Computed values

At the PBEsol ΔSCF on r2SCAN+rVV10 geometries level, a Cl atom (bonded to B; accepting 2 H bonds from N; one of 3 alike) of intact adsorbed BCl3 on AlN(0001), with NH2 on three in four of the top Al atoms and NH3 on the rest (coverage 1.00 per nm²) (remark: not checked against measurements; the slab has an unscreened polarization field) shows a core-level Cl 2p3/2 binding-energy shift (relative to Cl bonded to B in gaseous BCl3) of -3.79 eV.
According to r2SCAN ΔSCF on r2SCAN+rVV10 geometries, a Cl atom (in Cl2HSi; bonded to Si, and to Al of the surface; one of 2 alike) of reacted SiHCl3 (split into Cl2HSi (on Al and O) and Cl (on Al)) on bare, unpassivated (0001) surface of the α polymorph of Al2O3 (0.73 nm⁻² coverage) (remark: not checked against measurements; other products may be lower) has a core-level Cl 2p3/2 binding-energy shift (relative to Cl bonded to Si in gaseous SiHCl3) of -0.67 eV, an initial-state part of the Cl 2p3/2 shift (relative to Cl bonded to Si in gaseous SiHCl3) of 0.54 eV and a final-state (screening) part of the Cl 2p3/2 shift (relative to Cl bonded to Si in gaseous SiHCl3) of -1.21 eV.
According to PBEsol ΔSCF on r2SCAN+rVV10 geometries, a Cl atom (bonded to 3 Mo of the surface) of the adsorbed product of the step MoOCl4 → MoOCl3* + Cl* on clean Mo(110) surface (0.89 nm⁻² coverage) (remark: not checked against measurements; the product may have lower forms) has a core-level Cl 2p3/2 binding-energy shift (relative to Cl bonded to Mo in gaseous MoOCl4, after adding the adsorbate-free surface's work function) of -1.61 eV.
According to RPBE ΔSCF on r2SCAN+rVV10 geometries, a Cl atom (in Cl3Hf; bonded to Hf; one of 2 alike) of the adsorbed product of the step HfCl4 → HfCl3* + Cl* on clean Ir(111) surface (0.98 nm⁻² coverage) (remark: not checked against measurements; the product may have lower forms) has a core-level Cl 2p3/2 binding-energy shift (relative to Cl bonded to Hf in gaseous HfCl4, after adding the adsorbate-free surface's work function) of -2.45 eV.
At the r2SCAN ΔSCF on r2SCAN+rVV10 geometries level, a Cl atom (bonded to Mo, and to Zr of the surface; one of 2 alike) of intact adsorbed MoO2Cl2 on bare monoclinic ZrO2(-111) (coverage 0.75 per nm²) (remark: not checked against measurements; at best metastable, as a reacted form is lower) shows a core-level Cl 2p3/2 binding-energy shift (relative to Cl bonded to Mo in gaseous MoO2Cl2) of -2.95 eV, an initial-state part of the Cl 2p3/2 shift (relative to Cl bonded to Mo in gaseous MoO2Cl2) of -1.57 eV and a final-state (screening) part of the Cl 2p3/2 shift (relative to Cl bonded to Mo in gaseous MoO2Cl2) of -1.38 eV.
At the HSE06 ΔSCF on r2SCAN+rVV10 geometries level, a Cl atom (in CH3Cl3MoO; bonded to Mo; accepting an H bond from O; one of 3 alike) of the adsorbed product of the step O-MoCl4* + MeOH → O-MoCl3(OMe)* + HCl (earlier: MoCl5 binds at O-H and loses Cl as HCl) on α-cristobalite SiO2 (101) with silanol number α_OH = 4.9 nm⁻² (single silanols) (0.61 nm⁻² coverage) (remark: not checked against measurements; the product may have lower forms) shows a core-level Cl 2p3/2 binding-energy shift (relative to Cl bonded to H in gaseous HCl) of -2.86 eV.
According to r2SCAN ΔSCF on r2SCAN+rVV10 geometries, a Cl atom (bonded to Al, and to Hf of the surface; one of 2 alike) of intact adsorbed AlCl3 on (-111)-oriented monoclinic HfO2 after surface hydroxylation (2.3 × 10¹⁴ terminal and 2.3 × 10¹⁴ bridging OH groups/cm²) (0.76 nm⁻² coverage) (remark: not checked against measurements) has a core-level Cl 2p3/2 binding-energy shift (relative to Cl bonded to Al in gaseous AlCl3) of -2.61 eV, an initial-state part of the Cl 2p3/2 shift (relative to Cl bonded to Al in gaseous AlCl3) of -1.08 eV and a final-state (screening) part of the Cl 2p3/2 shift (relative to Cl bonded to Al in gaseous AlCl3) of -1.53 eV.
According to HSE06 ΔSCF on r2SCAN+rVV10 geometries, a Cl atom (in a molecule with no bond to the surface; bonded to 2 F) of intact adsorbed ClF3 on pristine surface of amorphous InGaZnO4 (0.86 nm⁻² coverage) (remark: not checked against measurements; one small patch, and a learned potential made the glass; partly dissociated, with a bond stretched by over 18%; at best metastable, as a reacted form is lower; less sure, as electrons probably drifted into a level that the hole pulls down; a charge-transfer final state, so the main line may lie higher) has a core-level Cl 2p3/2 binding-energy shift (relative to Cl bonded to 3 F in gaseous ClF3) of -2.88 eV.
According to PBEsol ΔSCF on r2SCAN+rVV10 geometries, a Cl atom (bonded to Si, and to Ru of the surface) of intact adsorbed SiMe3Cl on clean RuAl(110) (1.00 nm⁻² coverage) (remark: not checked against measurements; at best metastable, as a reacted form is lower) has a core-level Cl 2p3/2 binding-energy shift (relative to Cl bonded to Si in gaseous SiMe3Cl, after adding the adsorbate-free surface's work function) of -0.64 eV.
According to r2SCAN ΔSCF on r2SCAN+rVV10 geometries, a Cl atom (bonded to Hf, and to 2 Co of the surface; one of 2 alike) of intact adsorbed HfCl4 on bare Co(0001) (coverage 1.19 per nm²) (remark: not checked against measurements) has a core-level Cl 2p3/2 binding-energy shift (relative to Cl bonded to Hf in gaseous HfCl4, after adding the adsorbate-free surface's work function) of -2.18 eV, an initial-state part of the Cl 2p3/2 shift (relative to Cl bonded to Hf in gaseous HfCl4, after adding the adsorbate-free surface's work function) of 0.55 eV and a final-state (screening) part of the Cl 2p3/2 shift (relative to Cl bonded to Hf in gaseous HfCl4, after adding the adsorbate-free surface's work function) of -2.73 eV.
According to PBEsol ΔSCF on r2SCAN+rVV10 geometries, a Cl atom (in CH3Cl2Si; bonded to Si; one of 2 alike) of reacted SiMeCl3 (split into CH3Cl2Si (on Ni) and Cl (on Al and Ni)) on clean NiAl(110) (1.08 nm⁻² coverage) (remark: not checked against measurements; other products may be lower) has a core-level Cl 2p3/2 binding-energy shift (relative to Cl bonded to Si in gaseous SiMeCl3, after adding the adsorbate-free surface's work function) of -2.26 eV.
At the RPBE ΔSCF on r2SCAN+rVV10 geometries level, a Cl atom (bonded to Si) of intact adsorbed SiCl4 on clean Ru(0001) surface (0.99 nm⁻² coverage) (remark: not checked against measurements; at best metastable, as a reacted form is lower; a charge-transfer final state, so the main line may lie higher) shows a core-level Cl 2p3/2 binding-energy shift (relative to Cl bonded to Si in gaseous SiCl4, after adding the adsorbate-free surface's work function) of -1.12 eV.